Calculated properties

crystal & symmetry & case & functional & remark & result \\
\hline
BaZnSn2 & Cmcm & (001) surface, 7.1 Å film & r2SCAN+SOC & doubtful & mean density of states in a window of roughly ±0.2 eV centred on E$_{F}$ 0.512 states/eV per atom \\
TiNb$_{2}$C$_{3}$ & C2/m & (010) surface, 4.7 Å film & r2SCAN+D3(BJ) & - & mean density of states in a window of roughly ±0.2 eV centred on E$_{F}$ 0.444 states/eV per atom \\
RuTi$_{3}$ & Fm$\bar{3}$m & (110) surface, 11.0 Å film & DFT (PBEsol) & - & mean density of states in a window of roughly ±0.2 eV centred on E$_{F}$ 1.600 states/eV per atom; degree of spin polarisation around E$_{F}$ -4.10 %; largest single-site spin moment (m$_{max}$) 0.713 μ_B \\
Zr6Ga2Al & P-62m & (10-10) surface, 6.5 Å film & HSEsol & - & mean density of states in a window of roughly ±0.2 eV centred on E$_{F}$ 1.341 states/eV per atom \\
ZnRh$_{2}$Y$_{2}$ & Immm & - & optB86b-vdW & - & mean density of states in a window of roughly ±0.2 eV centred on E$_{F}$ 0.527 states/eV per atom \\
Zn$_{2}$Ni$_{6}$N & Fm$\bar{3}$m & (111) surface, 8.3 Å film & DFT (r2SCAN) & - & mean density of states in a window of roughly ±0.2 eV centred on E$_{F}$ 0.515 states/eV per atom \\
ZnTi & P4/mmm & (101) surface, 4.5 Å film & r2SCAN+rVV10 & - & mean density of states in a window of roughly ±0.2 eV centred on E$_{F}$ 1.567 states/eV per atom \\
Pd$_{2}$PtCo$_{3}$ & C2/m & (100) surface, 16.4 Å film & HSE12s & - & mean density of states in a window of roughly ±0.2 eV centred on E$_{F}$ 0.312 states/eV per atom; degree of spin polarisation around E$_{F}$ -16.02 %; largest single-site spin moment (m$_{max}$) 2.606 μ_B \\
Ga$_{5}$CuPd$_{6}$ & P2/m & (001) surface, 6.1 Å film & HSE12s & - & mean density of states in a window of roughly ±0.2 eV centred on E$_{F}$ 0.375 states/eV per atom \\
FePtNi & C2 & (100) surface, 8.5 Å film & HSE03 & - & mean density of states in a window of roughly ±0.2 eV centred on E$_{F}$ 0.368 states/eV per atom; degree of spin polarisation around E$_{F}$ -32.28 %; largest single-site spin moment (m$_{max}$) 3.544 μ_B \\
PtAgCu2 & P4/mmm & (110) surface, 5.9 Å film & DFT (PBEsol) & doubtful & mean density of states in a window of roughly ±0.2 eV centred on E$_{F}$ 0.419 states/eV per atom \\
Al$_{4}$GaFe$_{7}$ & P$\bar{3}$m1 & (10$\bar{1}$0) surface, 3.5 Å film & mBEEF & - & mean density of states in a window of roughly ±0.2 eV centred on E$_{F}$ 0.582 states/eV per atom; degree of spin polarisation around E$_{F}$ -23.93 %; largest single-site spin moment (m$_{max}$) 2.768 μ_B \\
RhIr$_{2}$ & P$\bar{3}$m1 & - & r2SCAN+SOC & - & mean density of states in a window of roughly ±0.2 eV centred on E$_{F}$ 0.982 states/eV per atom; mean Fermi speed 6.029 10⁵ m/s \\
Ni$_{2}$SrGe$_{2}$ & I4/mmm & (101) surface, 15.3 Å film & hybrid DFT (HSE06) & - & mean density of states in a window of roughly ±0.2 eV centred on E$_{F}$ 0.381 states/eV per atom \\
TiCoGe2 & P4/nmm & - & DFT (r2SCAN) & - & mean density of states in a window of roughly ±0.2 eV centred on E$_{F}$ 0.557 states/eV per atom \\
NbHf$_{3}$N$_{4}$ & R$\bar{3}$m & (11$\bar{2}$0) surface, 7.9 Å film & r2SCAN+rVV10 & - & mean density of states in a window of roughly ±0.2 eV centred on E$_{F}$ 0.512 states/eV per atom \\